Calculated properties

tetragonal RhPd2Cu5 [#139] by HSE06 hybrid DFT => density of states within about 0.4 eV of the Fermi level 0.450 states/eV per atom
A15 chromium, substitutional sodium atom (NaCr) (12-fold site), substituted fraction x = 1/32 by HISS (remark: doubtful: the cell isn't fully relaxed) => density of states within about 0.4 eV of the Fermi level 0.460 states/eV per atom
tetragonal BaAuSn3 [#107], substitutional palladium on the gold site (PdAu), substituted fraction x = 1/5 by DFT (PBEsol) => density of states within about 0.4 eV of the Fermi level 0.307 states/eV per atom
orthorhombic Ba2TiRuO6 [#65] by r2SCAN meta-GGA => density of states within about 0.4 eV of the Fermi level 0.180 states/eV per atom, spin polarisation near the Fermi level -78.83 %, largest spin moment on one atom 1.228 μB
rhombohedral YB [#166] by HSE06 hybrid DFT => density of states within about 0.4 eV of the Fermi level 0.600 states/eV per atom
tetragonal BaCu2GaS4 [#121], neutral carbon interstitial (C_{i}), periodic cell with 32 atoms by HISS => density of states within about 0.4 eV of the Fermi level 0.229 states/eV per atom
gamma-TiAl [P4/mmm], Rh substituting for Ti, 25% Rh by DFT (PBEsol) => density of states within about 0.4 eV of the Fermi level 0.802 states/eV per atom
Ta6Nb5 [C2/m] by HSE06 hybrid DFT => density of states within about 0.4 eV of the Fermi level 1.122 states/eV per atom
L12 MgPt3 by DFT (PBEsol) => density of states within about 0.4 eV of the Fermi level 0.749 states/eV per atom
TiPt4Se5Te5 [P3m1], neutral Te vacancy (site 3 of 5), 45-atom cell by rVV10 => density of states within about 0.4 eV of the Fermi level 0.456 states/eV per atom, spin polarisation near the Fermi level 7.81 %, largest spin moment on one atom 0.169 μB
orthorhombic Zr6Sc2Si [#71] by HSE06 hybrid DFT => density of states within about 0.4 eV of the Fermi level 0.799 states/eV per atom, energy of mixing from Sc8Si and Zr8Si in the I4/mmm structure -10.35 meV/atom
rhombohedral TaS2 (tantalum disulfide) [#166] by DFT-LDA => density of states within about 0.4 eV of the Fermi level 0.474 states/eV per atom